Task: estimate the r2SCAN+rVV10 result for CsReCl6 (C2/c).
Answer: density of electronic states at εF 0.63 per eV per atom

Task: estimate the r²SCAN result for RhCu2 (P-3m1).
Answer: density of electronic states at εF 0.54 per eV per atom

Task: estimate the r²SCAN result for SrTl3 (Pm-3m).
Answer: density of electronic states at εF 0.55 per eV per atom

Q: What does r²SCAN give for SrPd4AlSn2 (R-3m)?
A: The density of electronic states at εF is 0.41 per eV per atom.

Q: What does r²SCAN give for LaIr3Ge2 (P6/mmm)?
A: The density of electronic states at εF is 0.22 per eV per atom.

Q: What does r²SCAN give for MnRuPdGa (F-43m)?
A: The density of electronic states at εF is 0.54 per eV per atom.

Q: What does r²SCAN give for NdCrAsO (P4/nmm)?
A: The density of electronic states at εF is 0.45 per eV per atom.

Task: estimate the r²SCAN result for AuIn2 (P2_1/m).
Answer: density of electronic states at εF 0.38 per eV per atom

Q: What does r²SCAN give for ordered In0.4Ga0.4Al0.2 (P4/mbm)?
A: The density of electronic states at εF is 0.41 per eV per atom.

Q: What does r²SCAN give for awaruite (FeNi3)?
A: The density of electronic states at εF is 0.61 per eV per atom.

Task: estimate the r²SCAN result for La2Rh5C3 (P4/mbm).
Answer: density of electronic states at εF 0.59 per eV per atom

Task: estimate the r²SCAN result for Ag6CrSiO8 (I4_1/amd).
Answer: density of electronic states at εF 0.036 per eV per atom

Task: estimate the r2SCAN+rVV10 result for ordered BaTe0.5Se1.5 (Immm).
Answer: density of electronic states at εF 0.15 per eV per atom

Q: What does r²SCAN give for TbCuSb2 (P4/nmm)?
A: The density of electronic states at εF is 0.30 per eV per atom.

Task: estimate the r2SCAN+rVV10 result for Sc4PBr6 (Pbam).
Answer: density of electronic states at εF 0.23 per eV per atom

Task: estimate the r²SCAN result for Mn2Co2RhPtAl2 (P-4m2).
Answer: density of electronic states at εF 0.31 per eV per atom

Q: What does r²SCAN give for MgRh2Cu (C2/m)?
A: The density of electronic states at εF is 0.68 per eV per atom.

Task: estimate the r²SCAN result for CaCu2GaS4 (I-42m).
Answer: density of electronic states at εF 0.31 per eV per atom

Q: What does r²SCAN give for α-copper indium diselenide?
A: The density of electronic states at εF is 0.002 per eV per atom.

Q: What does r²SCAN give for Zr2IrGa8 (P4/mmm)?
A: The density of electronic states at εF is 0.35 per eV per atom.

Task: estimate the r²SCAN result for Au5Ge2Sb2 (C2/m).
Answer: density of electronic states at εF 0.42 per eV per atom

Q: What does r²SCAN give for CuGa2 (I4/mcm)?
A: The density of electronic states at εF is 0.34 per eV per atom.

Task: estimate the r2SCAN+rVV10 result for ordered YTe0.2Se0.8 (C2/m).
Answer: density of electronic states at εF 0.48 per eV per atom

Q: What does r²SCAN give for CrFe6Ge (Pm-3)?
A: The density of electronic states at εF is 0.59 per eV per atom.

Task: estimate the r²SCAN result for Mn5Rh6As (Immm).
Answer: density of electronic states at εF 0.51 per eV per atom

Q: What does r²SCAN give for LaMg2In3 (P6_3/mmc)?
A: The density of electronic states at εF is 0.49 per eV per atom.

Q: What does r²SCAN give for Mn2VSe4 (C2/m)?
A: The density of electronic states at εF is 0.40 per eV per atom.

Q: What does r²SCAN give for MnNi3 (C2/m)?
A: The density of electronic states at εF is 0.76 per eV per atom.

Task: estimate the r²SCAN result for Sc5Si2Bi2 (Cmce).
Answer: density of electronic states at εF 0.57 per eV per atom

Q: What does r²SCAN give for CaRhPdIn (F-43m)?
A: The density of electronic states at εF is 0.55 per eV per atom.

Q: What does r²SCAN give for La2RhIr3As4 (P-4m2)?
A: The density of electronic states at εF is 0.53 per eV per atom.

Q: What does r²SCAN give for Y2NiRhAl4 (Amm2)?
A: The density of electronic states at εF is 0.57 per eV per atom.